Calculations on 4H-SiC:Se (P63mc, [Se] = 3.0×10²¹ cm⁻³, 6.25% of Si sites) (periodic array of neutral dopants, site beside 4 C (quasi-cubic), at the undoped r2SCAN lattice, site symmetry m, no spin-orbit coupling) with LAK on r2SCAN geometries (remark: not checked against measurements; another form is close in energy, and other methods may prefer it) yield a theoretical band centre of the Se p gap band above the VBM of 1.91 eV, a theoretical bottom of the Se p in-gap level, above E_VBM of 1.22 eV, a theoretical top of the Se p level in the gap, above the valence band edge of 2.38 eV, an occupation of the in-gap Se p state of 100 % and a projected weight on Se of the Se p-orbital gap state of 29 %.